Within r²SCAN, CsCuZrSe3 (space group Cmcm) is found to have a shear modulus G of 24 GPa and a Young's modulus E of 59 GPa.
Within r²SCAN, a TiNiRh2(113) slab (space group P4_2/mmc) (no spin) is found to have a specific surface energy of 2.57 J/m^2.
Li2Mg3Al2Te2Se5 (space group P-3m1) was studied in r2SCAN+rVV10, where its ΔHf equals -1.14 eV/atom.
Within HSE06+D3, GaClF2 (space group C2/m) is found to have a calculated direct gap Eg^dir of 5.55 eV, a calculated Eg^SOC of 5.55 eV, a mass per unit volume of 3.67 g/cm^3 and a signed distance to the hull of all other phases (positive above) of 49 meV atom⁻¹.
an ordered In0.75Ga0.25N(110) slab (space group I-42m) was studied in r2SCAN+rVV10, where its specific surface energy equals 1.82 J/m^2.
Within r²SCAN, MnFe6Hg (space group P4/nmm) is found to have a weighted surface energy γ̄ (Wulff shape) of 0.94 J/m^2, a relative area of the most exposed facet family in the Wulff construction of 63 % and a particle elongation (Gibbs–Wulff construction) of 1.
PtAg2 (space group P63/mmc) was studied in r²SCAN, where its total magnetic moment per atom equals 0.00 μB/atom.
La4IrCu2Si3HI (space group R3m) was studied in r²SCAN, where its mass per unit volume equals 6.73 g/cm^3, its signed distance to the hull of all other phases (positive above) equals 50 meV atom⁻¹, its cohesive energy (E_coh) equals 4.89 eV/atom and its DOS at EF equals 0.43 per eV per atom.
Within r²SCAN, CaHf2N3 (space group P-3m1) is found to have a shear modulus G of 157 GPa and a Young's modulus E of 378 GPa.
Within r²SCAN, a MnPd2(210) slab (space group Pnma) is found to have a specific surface energy of 1.53 J/m^2.
Ba16TiOsW6O40 (space group Cm) was studied in HSE, where its ΔHf equals -2.64 eV/atom.
Cu2Au9Be (space group Cmcm) was studied in r²SCAN, where its mass per unit volume equals 16.63 g/cm^3, its signed distance to the hull of all other phases (positive above) equals 38 meV atom⁻¹, its cohesive energy (E_coh) equals 3.55 eV/atom and its DOS at EF equals 0.26 per eV per atom.
Within HSE06 with spin-orbit coupling where it matters, averaged at 300 K, over all directions, ZnBe3Se4 (space group Pmm2) is found to have an average hole effective mass (HSE06) of 0.54 mₑ.
Ca36N11Te18F (space group C2) was studied in HSEsol, where its average volume per atom equals 24.4 Å^3/atom.
Within r2SCAN+rVV10, Ga7Se10 (space group I-4) is found to have a mass per unit volume of 5.00 g/cm^3, a signed distance to the hull of all other phases (positive above) of 57 meV atom⁻¹ and a cohesive energy (E_coh) of 3.47 eV/atom.
Within r²SCAN, TlF2 (space group P63mc) is found to have a mass per unit volume of 8.07 g/cm^3, a signed distance to the hull of all other phases (positive above) of 21 meV atom⁻¹ and a cohesive energy (E_coh) of 3.28 eV/atom.
Within PET-MAD, on structures that it relaxed and DFT didn't, a MgNiPt4Zn4(001) slab (space group P-1) (remark: on the PtZn side of (001), next to Pt) is found to have a dissociation barrier of adsorbed H2 (MLIP, on MLIP-relaxed structures) of 0.00 eV, an energy of the H2 dissociation transition state, optimised and evaluated with a machine-learned interatomic potential of -0.08 eV and a machine-learned force field (MLFF) energy of side-by-side H2 dissociation products at MLFF-optimized geometries of -0.72 eV.
Within r²SCAN, Bi3Sc2Al3O12 (space group Ia-3d) is found to have a bulk modulus of 156 GPa.
Within r²SCAN, CuTcO4 (space group P-1) is found to have a mass per unit volume of 5.88 g/cm^3, a signed distance to the hull of all other phases (positive above) of 22 meV atom⁻¹ and a cohesive energy (E_coh) of 4.85 eV/atom.
Within r²SCAN, Ca3AlP3 (space group P6_3/m) is found to have an average volume per atom of 25.9 Å^3/atom.
Na2BiSbO6 (space group R3) was studied in HSE, where its ΔHf equals -1.37 eV/atom.
Within BEEF-vdW, with faces that a learned potential relaxed and DFT didn't, Gd2Hf2O7 (space group Fd-3m) is found to have a 5 nm particle formation energy from slabs optimized with a machine learning potential rather than DFT of -3.373 eV/atom.
Within r²SCAN, BaSr2V2O8 (space group R-3m) is found to have a shear modulus G of 40 GPa and a Young's modulus E of 103 GPa.
a silver iodide(201) slab (space group P4/nmm) was studied in r2SCAN+rVV10 (remark: perhaps lowered by a distortion), where its specific surface energy equals 0.28 J/m^2.